Al4As3P [Amm2, no. 38] (-0.8% biaxial strain in the (001) plane) was studied in MACE-MPA-0 (machine-learned potential), where its atomic volume equals 23 Å³/atom. Ru2Mo [P-3m1] was studied in PET-OMAD-S (machine-learned potential), where its atomic volume equals 14 Å³/atom. CoNiGe [P3m1] was studied in DFT (PBE), where its (ρλ)_avg over directions equals 11.40 10⁻¹⁶ Ω m², its in-plane ρλ product equals 9.685 10⁻¹⁶ Ω m² and its product of resistivity and electron mean free path along the c direction equals 17.64 10⁻¹⁶ Ω m². KInSn [F-43m] was studied in DFT (PBE), where its atomic volume equals 34 Å³/atom. Within SevenNet-l3i5 (machine-learned potential), N2SnZn [Pmn21, no. 31] is found to have an E − E(Pna21 ordering) of 87.83 meV/atom. Within HSE06@PBE, C5GeSi6 [P31m, no. 157] (+2% biaxial strain in the (0001) plane, other dimensions held) is found to have a theoretical minimum vertical band gap of 2.585 eV. Pb2Si3C3Sn2 [P3m1] was studied in PW91, where its mean density of states in a window of roughly ±0.2 eV centred on EF equals 0.324 states/eV per atom. O8STe3Y8 [P4/mmm, no. 123] was studied in MACE-MPA-0 (machine-learned potential), where its atomic volume equals 19 Å³/atom.